Q: What does GGA-PBEsol give for BaAl$_3$Si [I4mm]?
A: The density is 3.75 g/cm³, the energy above competing phases is 12 meV/atom and the states at Fermi level is 0.40 per eV per atom.

Q: What does r2SCAN+rVV10 give for Cu$_4$ZrTe$_4$ [P$\bar{4}$3m]?
A: The density is 6.43 g/cm³, the energy above competing phases is 75 meV/atom and the cohesive energy is 3.96 eV/atom.

Task: estimate the r2SCAN+U result for Mn$_{15}$SnO$_4$F$_{24}$ [Cm].
Answer: density 4.47 g/cm³ and energy above competing phases 39 meV/atom

Task: estimate the r2SCAN+U result for CaMnF$_5$ [C2/c].
Answer: density 3.11 g/cm³ and energy above competing phases -3 meV/atom

Q: What does r²SCAN give for ScP$_5$ [P2$_1$/m]?
A: The density is 2.96 g/cm³ and the cohesive energy is 4.03 eV/atom.

Q: What does r2SCAN+rVV10 give for La$_2$RuIn$_8$ [P4/mmm]?
A: The density is 7.90 g/cm³, the energy above competing phases is 4 meV/atom, the cohesive energy is 3.80 eV/atom and the states at Fermi level is 0.37 per eV per atom.

Q: What does r2SCAN+rVV10 give for Sc$_3$TlB [Pm$\bar{3}$m]?
A: The density is 5.74 g/cm³, the energy above competing phases is 76 meV/atom, the cohesive energy is 4.71 eV/atom and the states at Fermi level is 0.77 per eV per atom.

Q: What does HSE give for Ca$_5$Dy$_3$Mn$_3$Ti$_5$O$_{24}$ [P1]?
A: The density is 5.49 g/cm³ and the energy above competing phases is 21 meV/atom.

Task: estimate the r²SCAN result for Ti6PtBi [Pm-3].
Answer: density 8.41 g/cm³, energy above competing phases 22 meV/atom, cohesive energy 4.93 eV/atom and states at Fermi level 0.69 per eV per atom

Q: What does r2SCAN+U give for MnSeO$_3$ [P2$_1$/c]?
A: The density is 4.17 g/cm³ and the energy above competing phases is -7 meV/atom.

Task: estimate the r2SCAN+rVV10 result for Nb4WSe10 [R3m].
Answer: density 6.75 g/cm³, energy above competing phases 13 meV/atom, cohesive energy 5.08 eV/atom and states at Fermi level 0.32 per eV per atom

Q: What does r²SCAN give for Ca$_3$BN$_3$ [P4/mmm]?
A: The density is 2.82 g/cm³, the energy above competing phases is -53 meV/atom and the cohesive energy is 5.10 eV/atom.

Task: estimate the HSE result for Mn$_{16}$PtCr$_7$O$_{32}$ [P$\bar{1}$].
Answer: density 5.30 g/cm³

Q: What does HSE give for TlAgHgSe$_3$ [Cm]?
A: The density is 7.05 g/cm³ and the energy above competing phases is 7 meV/atom.

Q: What does r²SCAN give for Ba$_4$Bi$_2$O [I4mm]?
A: The density is 6.16 g/cm³, the energy above competing phases is -62 meV/atom and the cohesive energy is 3.93 eV/atom.

Experiment gives GaGeTe (R-3m) a density of 5.3 g/cm³ (rhombohedral, directly measured, below X-ray density).
Task: estimate the optB88-vdW result for α-GaGeTe.
Answer: density 5.19 g/cm³, energy above competing phases 1 meV/atom and states at Fermi level 0.01 per eV per atom

Experimentally, V3B2 (P4/mbm) has a density of 5.83 g/cm³ (X-ray).
Task: estimate the r²SCAN result for V$_3$B$_2$ [P4/mbm] (spin polarization neglected).
Answer: density 5.93 g/cm³, cohesive energy 6.08 eV/atom and states at Fermi level 0.31 per eV per atom

Task: estimate the r2SCAN+rVV10 result for NaGaGeS$_4$ [I$\bar{4}$].
Answer: density 2.95 g/cm³, energy above competing phases 21 meV/atom and cohesive energy 3.75 eV/atom

Task: estimate the r2SCAN+rVV10 result for Nd$_5$GaBi$_3$ [P6$_3$/mcm].
Answer: density 8.95 g/cm³, energy above competing phases 6 meV/atom and states at Fermi level 0.66 per eV per atom

Task: estimate the r2SCAN+rVV10 result for Ag$_{16}$In$_{15}$RuTe$_{24}$Se$_8$ [P1].
Answer: density 5.96 g/cm³, energy above competing phases 45 meV/atom and cohesive energy 3.12 eV/atom

Q: What does GGA-PBEsol give for NbFeBe [Imma]?
A: The density is 7.40 g/cm³, the energy above competing phases is 16 meV/atom and the states at Fermi level is 0.74 per eV per atom.

Task: estimate the r²SCAN result for Sc$_5$Ni$_4$Si$_6$ [Immm].
Answer: density 4.57 g/cm³, energy above competing phases 5 meV/atom, cohesive energy 5.33 eV/atom and states at Fermi level 0.27 per eV per atom

Task: estimate the r2SCAN+rVV10 result for In$_2$Ta$_2$NbSe$_6$ [R32].
Answer: density 7.46 g/cm³, energy above competing phases 9 meV/atom, cohesive energy 4.91 eV/atom and states at Fermi level 0.30 per eV per atom

Task: estimate the r2SCAN+rVV10 result for spinel MgSc$_2$Se$_4$ [Fd$\bar{3}$m].
Answer: density 4.14 g/cm³, energy above competing phases 1 meV/atom and cohesive energy 4.84 eV/atom